r2SCAN+rVV10 predicts that hexagonal Mo3WSe4S4 [P-6m2, hexagonal] has a mean net atomic charge of W from Bader analysis of 1.15 e, a mean net atomic charge of Mo from Bader analysis of 1.23 e, a mean net atomic charge of Se from Bader analysis of -0.54 e and a mean net atomic charge of S from Bader analysis of -0.67 e.
DFT-r2SCAN predicts that monoclinic Ti3La2O9 [P21, monoclinic] has a mean net atomic charge of La from Bader analysis of 2.24 e, a mean net atomic charge of Ti from Bader analysis of 2.25 e and a mean net atomic charge of O from Bader analysis of -1.25 e.